| Formula | Space group | System | Theory | Remark | Magnetic moment [μB per atom] |
|---|---|---|---|---|---|
| CrCs$_{2}$Br$_{6}$ | Fm-3m, cubic | +3% uniaxial strain along [110] | r2SCAN+SOC | - | 0.28 |
| La3TiAl2O9 | P-3m1 | at 12 GPa | GGA-PBEsol | - | 0.06 |
| NbFe2 | Fd-3m | - | WC | - | 0.94 |
| FeCuLuBaO$_{5}$ | P4mm, tetragonal | +0.75% uniaxial strain along [110] | HSE | not the ground state | 0.56 |
| TiAg5 | Cmmm | - | r2SCAN+rVV10 | - | 0.27 |
| Ag$_{3}$FeF$_{7}$ | Cmmm, orthorhombic | +5.4% shear strain between [100] and [001] | LAK | - | 0.36 |
| CsFe2Sb2 | I4/mmm | - | r2SCAN+SOC | - | 0.88 |
| Fe4Co4PtNi | Amm2 | -4.5% uniaxial strain along [001], other dimensions held | r²SCAN | - | 1.90 |